Mn6NiBi2 in P-62m, -3% biaxial strain in the (10-10) plane; hybrid DFT (HSE06); net magnetization: 0.0 Bohr magnetons per atom
ScMnAu2 in P4/mmm, keeping the ScMnPt2 lattice; DFT (PBEsol); net magnetization: 0.6 Bohr magnetons per atom
HoBi2O4I in P4/mmm; mBEEF; net magnetization: 0.5 Bohr magnetons per atom
Co2NiGa in P4/mmm, keeping the Pt2NiGa lattice; MS-B86bl; net magnetization: 0.9 Bohr magnetons per atom